Simulation summary

We ran HSE06@PBE on alpha-PbO2-type SnO2(001) surface (t_film = 10.5 Å) and found that its electron affinity is 6.4 eV. In experiments on SnO2 (P42/mnm), the electron affinity is 4.5 eV. When the (11-20) surface of Ga5PAs2Sb2 (space group R3m) (6.2 Å film) is calculated with LDA, the calculated electronic band gap is 0.2 eV. When zinc blende GaP(110) surface (space group F-43m, #216) (t_film = 17.3 Å) is calculated with r2SCAN (remark: doubtful: it includes the strain energy of another functional's geometry), the specific surface energy is 0.9 J m-2. In experiments on the (110) surface of GaP (F-43m), the surface energy is 0.94 J/m² ((110) face, fracture energy, fracture experiments). When GeSi4C(010) surface (space group Cm, #8) (t_film = 7.2 Å) is calculated with LDA, the electron affinity is 5.0 eV. We ran PBE on the neutral Sb_Ga defect in GaBAsSb (space group R3m, #160) (28-atom cell, chemical potentials of the pure elements) (remark: doubtful: it includes the strain energy of another functional's geometry) and found that its E_form is 3.0 eV. We ran WC on HfC(0001) surface (space group P63/mmc, #194) (t_film = 9.3 Å) (remark: doubtful: it includes the strain energy of another functional's geometry) and found that its specific surface energy is 1.8 J m-2. When HfC (phase not stated) is measured, the mean surface energy is 2.13 J/m² (1723 K, multiphase equilibrium). When a slab cut parallel to the (001) plane of PtNi2 (around 12 Å thick, {110} surface in the parent cubic setting, substitutional Cu on the outermost Ni sites) is calculated with r2SCAN, the N(E) within ~0.2 eV of E_F is 0.952 states/eV per atom, the spin polarisation of the electronic states near the Fermi level is -63.00 % and the highest spin moment of any atom is 0.893 Bohr magnetons. When LiAlBr4(100) surface (space group Cmmm, #65) (t_film = 16.8 Å) is calculated with PBEsol, the average nearest-neighbour interatomic distance is 2.454 Å, the slab thickness d between the centres of the outermost atoms is 15.76 Å and the min. internuclear distance is 2.347 Å. When the (001) surface of Ti (space group Fm-3m) (18.3 Å film) is calculated with PBEsol, the specific surface energy is 1.8 J m-2. In experiments on Ti (phase not stated), the mean surface energy is 1.69 J/m² (at the melting point). When the Mn_Zn defect (site 2 of 3) in ordered Mg0.5Zn0.5O (space group Cm, #8) (1 of 6 replaced) is calculated with PBEsol, the substitutional energy is 0.6 eV. We ran PBE on TaNb2VO8 (space group P-1) and found that its net spin moment is 0.3 μB per atom. When a slab cut parallel to the (001) plane of Sr2FeO4 (about 12 Å thick, orientation given in the ordered crystal's axes, with magnesium in place of the outermost strontium) is calculated with PBE, the WF is 4.7 eV. We ran HSE06@PBE on the (001) surface of CaWO4 (space group I41/a) (8.6 Å film) and found that its VBM depth below vacuum is 8.8 eV. We ran r2SCAN on the (10-10) surface of MoGe (space group P6/mmm) (15.6 Å film) and found that its N(E) within ~0.2 eV of E_F is 0.580 states/eV per atom. When RhCu3Al8 (space group C2, #5) is calculated with PBE, the N(E) within ~0.4 eV of E_F is 0.372 states/eV per atom. We ran PET-MAD-S 1.6+D3(BJ) (machine-learned potential) on a sheet of InS (space group P-6m2) (4 layers) and found that its cleavage energy is 0.3 J m-2.